First-principles data

We ran r2SCAN+U shifted to the HSE06 gap on RbCrW2O8 [P-3m1] and found that its onset of direct absorption at 1 per μm is 4.90 eV, its calculated onset above band gap is 0.22 eV, its onset of direct absorption at 10 per μm is 5.53 eV, its direct absorption at 589 nm is 0.00 per μm and its efficiency of an ideal solar cell 0.5 μm thick by direct absorption is 0.0 %.
We ran r2SCAN+rVV10 shifted to the HSE06 gap on Li2AgBr2Cl [Cmc21] and found that its onset of direct absorption at 1 per μm is 4.64 eV, its calculated onset above band gap is 0.04 eV, its onset of direct absorption at 10 per μm is 5.67 eV, its direct absorption at 589 nm is 0.00 per μm and its efficiency of an ideal solar cell 0.5 μm thick by direct absorption is 0.0 %.
We ran r2SCAN shifted to the HSE06 gap on NaCu4O(PO4)2Cl [P21/c] and found that its onset of direct absorption at 1 per μm is 3.56 eV, its calculated onset above band gap is 0.13 eV, its onset of direct absorption at 10 per μm is 3.76 eV, its direct absorption at 589 nm is 0.00 per μm and its efficiency of an ideal solar cell 0.5 μm thick by direct absorption is 1.2 %.
When C13H8O3S [C2/c] is calculated with r2SCAN+rVV10 shifted to the HSE06 gap, the onset of direct absorption at 1 per μm is 3.73 eV, the calculated onset above band gap is 0.09 eV, the onset of direct absorption at 10 per μm is 3.82 eV, the direct absorption at 589 nm is 0.00 per μm and the efficiency of an ideal solar cell 0.5 μm thick by direct absorption is 0.5 %.
We ran r2SCAN+rVV10 shifted to the HSE06 gap on Pb2InBr5 [P21/c] and found that its onset of direct absorption at 1 per μm is 3.27 eV, its calculated onset above band gap is 0.19 eV, its onset of direct absorption at 10 per μm is 3.53 eV, its direct absorption at 589 nm is 0.00 per μm and its efficiency of an ideal solar cell 0.5 μm thick by direct absorption is 2.4 %.
When PuTiF6 [P-1] is calculated with r2SCAN+U shifted to the HSE06 gap, the onset of direct absorption at 1 per μm is 3.35 eV, the calculated onset above band gap is 0.25 eV, the onset of direct absorption at 10 per μm is 3.65 eV, the direct absorption at 589 nm is 0.00 per μm and the efficiency of an ideal solar cell 0.5 μm thick by direct absorption is 2.4 %.
When Mg(O2)F2 [C2/m] is calculated with r2SCAN+rVV10 shifted to the HSE06 gap, the onset of direct absorption at 1 per μm is 4.68 eV, the calculated onset above band gap is 0.25 eV, the onset of direct absorption at 10 per μm is 5.10 eV, the direct absorption at 589 nm is 0.00 per μm and the efficiency of an ideal solar cell 0.5 μm thick by direct absorption is 0.0 %.
We ran r2SCAN+U shifted to the HSE06 gap on MgCoSi2O6 orthopyroxene and found that its onset of direct absorption at 1 per μm is 4.97 eV, its calculated onset above band gap is 0.06 eV, its onset of direct absorption at 10 per μm is 6.62 eV, its direct absorption at 589 nm is 0.00 per μm and its efficiency of an ideal solar cell 0.5 μm thick by direct absorption is 0.0 %.